DFT results

Compound & Space group & Case & Theory & Remark & Result \\
\hline
ordered Ga₀.₂₅Al₀.₇₅P & P4̄3m, cubic & Ru_Ga, an ordered alloy & DD-RSH-CAM & - & 0–0 transition energy for electron capture starting from charge state +1 1.39 eV; Franck–Condon shift for electron capture at charge +1 0.24 eV; mean phonon energy ħω for electron capture at q = +1 39 meV; HR factor S, lower limit (e⁻ capture, charge state +1) 6.1; classical barrier height Eb for radiationless electron capture at defect charge +1 1.35 eV; peak photon energy emitted if electron capture by the +1 charge state is radiative 1.14 eV \\
c-In₂O₃ & - & nearest-neighbor Mo_In–Oᵢ pair, charge +1, on the In site with 6 O at 2.13 to 2.23 Å & r2SCAN meta-GGA & - & Bader atomic charge at a single O site (distance to defect centre: 0.9 Å) -1.01 e; Bader atomic charge at a single O site (distance to defect centre: 1.9 Å) -1.10 e; Bader atomic charge at a single O site (distance to defect centre: 2.0 Å) -1.20 e; Bader atomic charge at a single O site (distance to defect centre: 2.1 Å) -1.19 e; Bader atomic charge at a single O site (distance to defect centre: 2.4 Å) -1.25 e; Bader atomic charge at a single O site (distance to defect centre: 2.8 Å) -1.23 e \\
rutile TiO2 with 2 Sc for Ti and 1 Mo for Ti in 16 formula units & - & lowest arrangement found, stress-free, space group Fmm2 & r2SCAN+rVV10 & not checked against measurements; the rutile cell can't hold a distortion that may lower it; functionals give different space groups & fraction of O character at the top of the valence band 0.97; Ti weight at the conduction band minimum (CBM) 0.44; Mo weight at the conduction band minimum (CBM) 0.39; O weight at the conduction band minimum (CBM) 0.16 \\
Si-Si bond oxidation by H₂O₂ in water (silicon cluster model Si(SiH₃)(OH)₂-SiH₃) & - & 6 further explicit waters, etchant at 1 mol/L, an alternative to the lowest path found, multistep oxidation & ωB97M-V/C-PCM//B3LYP-D4 & this method missed its lab check & maximum Gibbs energy rise from the reactants or any minimum to a later transition state at 25 °C 97.8 kJ/mol \\
one Se atom on free-standing monolayer H-phase MoS₂ with a single S → O substitution in the upper S layer & - & where it lands from above & r2SCAN+rVV10 & - & harmonic frequency of the adsorbate's highest mode (frozen substrate) 255 cm⁻¹ \\
a-InZnO (In:Zn = 1:5) & - & Zn atom (bonded to 4 O; 3.84 Å from the defect) (the lower in coupling of 2 such) at interstitial H (charge -1; as a hydroxyl; nearest metals Zn at 2.0 Å, Zn at 2.3 Å, Zn at 2.5 Å, Zn at 2.5 Å and Zn at 2.8 Å) & r2SCAN meta-GGA & such values missed their lab check; a learned potential made the glass; it may ionize in a larger cell; metals trap two of the electrons, and in HSE06 such forms are almost never as stable as charge +1 & electric quadrupole interaction constant C_Q(⁶⁷Zn) 13.7 MHz; electric field gradient asymmetry parameter 0.57 \\
a-InGaO (In:Ga = 1:2) & - & Ga atom (bonded to 4 O; 3.66 Å from the defect) at an O vacancy (charge 0; the missing O was bonded to 2 Ga; nearest metals Ga at 1.6 Å, Ga at 1.7 Å, Ga at 2.6 Å, In at 3.3 Å and In at 3.5 Å) & r2SCAN meta-GGA & not checked against measurements; a learned potential made the glass; with the core hole its sign may differ & Ga 1s binding energy shift without final-state effects, relative to the Ga average in the defect-free film 0.12 eV; initial-state gallium 1s core-electron binding energy minus that of the same atom without the defect -0.01 eV \\
AlOs & Pm3̄m, cubic & Au impurity, rich limits set by the pure elements or spontaneous vacancies, ignoring other compounds & r2SCAN meta-GGA & this method missed its lab check; this route is in doubt & Q (V_Os mechanism, equilibrium, Os-rich, from the most stable site) 4.34 eV; equilibrium Ea for Al-vacancy-assisted diffusion from the ground-state site, Os-rich 8.30 eV; equilibrium Ea for Os-vacancy-assisted diffusion from the ground-state site, Al-rich 3.45 eV; Q (V_Al mechanism, equilibrium, Al-rich, from the most stable site) 10.96 eV \\